We ran r2SCAN+rVV10 on AgVCl6 [C2/c] and found that its formation enthalpy is -1.1 eV atom⁻¹.
We ran DFT-PBE on YBC3 [Pmc21] and found that its formation enthalpy is 0.0 eV atom⁻¹.
We ran HSE06+D3 on LaCI [C2/m] and found that its formation enthalpy is -1.0 eV atom⁻¹.
We ran DFT (r2SCAN) on AlHfF7 [P21] and found that its formation enthalpy is -4.0 eV atom⁻¹.
When NaCrTiO4 [Pmma] is calculated with DFT (r2SCAN), the formation enthalpy is -2.7 eV atom⁻¹.
We ran r2SCAN+rVV10 on Rb2KAlP2 [Ibam] and found that its formation enthalpy is -0.6 eV atom⁻¹.
When Cs2SnS3 [C2/m] is calculated with r2SCANh, the formation enthalpy is -1.2 eV atom⁻¹.
We ran r2SCAN+rVV10 on yttrium monobromide [P4/nmm] and found that its formation enthalpy is -1.4 eV atom⁻¹.
When TlAgHg2S4 [I-4] is calculated with r2SCAN+rVV10, the formation enthalpy is -0.2 eV atom⁻¹.
When Ca2NiUO6 [R3] is calculated with r2SCAN+U, the formation enthalpy is -3.0 eV atom⁻¹.
We ran r2SCANh on Li7N2Cl [Cmmm] and found that its formation enthalpy is -0.7 eV atom⁻¹.
We ran DFT-PBEsol on KCuS [Pnma] and found that its formation enthalpy is -0.7 eV atom⁻¹.
When (SOCl2)2(Cl2) [P-1] is calculated with r2SCAN+D4, the formation enthalpy is -0.6 eV atom⁻¹.
When TiPN3 [C2/c] is calculated with r2SCAN+rVV10, the formation enthalpy is -1.1 eV atom⁻¹.
When CuB5S4 [I-4] is calculated with DFT (r2SCAN), the formation enthalpy is -0.2 eV atom⁻¹.
We ran HSEsol on Ba3Bi2Si3O12 [P-3] and found that its formation enthalpy is -2.6 eV atom⁻¹.
We ran DFT-PBE on W9Ir9B2 [Pmm2] and found that its formation enthalpy is -0.3 eV atom⁻¹.
We ran DFT (r2SCAN) on Mn6Ni16As7 [Fm-3m] and found that its formation enthalpy is -0.3 eV atom⁻¹.
When Mg2SnF6 [C2] is calculated with hybrid DFT (HSE06), the formation enthalpy is -3.2 eV atom⁻¹.
We ran r2SCAN+rVV10 on magnesium fluorozirconate [P42/m] and found that its formation enthalpy is -4.0 eV atom⁻¹.
When lithium tetrathioantimonate [I-42m] is calculated with DFT (r2SCAN), the formation enthalpy is -1.0 eV atom⁻¹.
We ran DFT (r2SCAN) on Pb2SnTaSe2 [P-6m2] and found that its formation enthalpy is -0.4 eV atom⁻¹.
We ran DFT (r2SCAN) on Li4Nb2O5 [Pmm2] and found that its formation enthalpy is -2.3 eV atom⁻¹.
We ran DFT-PBE on Hf7Ti2N8Cl2 [P-3m1] (treated as non-magnetic) and found that its formation enthalpy is -1.6 eV atom⁻¹.
We ran DFT (r2SCAN) on PdInSn [F-43m] and found that its formation enthalpy is -0.4 eV atom⁻¹.
We ran r2SCAN+rVV10 on KNbV2O8 [Pnma] and found that its formation enthalpy is -2.7 eV atom⁻¹.
When dipotassium ferrate [C2/m] is calculated with DFT (r2SCAN), the formation enthalpy is -1.5 eV atom⁻¹. Experiment gives K2FeO4 (Pnma) a formation enthalpy of -1.521 eV/atom.
We ran r2SCAN+rVV10 on manganese perrhenate [C2/m] and found that its formation enthalpy is -1.8 eV atom⁻¹.
When KSr4O4F [I4/m] is calculated with HSEsol, the formation enthalpy is -2.8 eV atom⁻¹.
When MgAgAl [Cmcm] is calculated with DFT (r2SCAN), the formation enthalpy is -0.2 eV atom⁻¹.
We ran r2SCAN+rVV10 on LiCuPtI6 [C2] and found that its formation enthalpy is -0.4 eV atom⁻¹.
When Ca7Si2Sb2 [R-3m] is calculated with DFT (r2SCAN), the formation enthalpy is -0.8 eV atom⁻¹.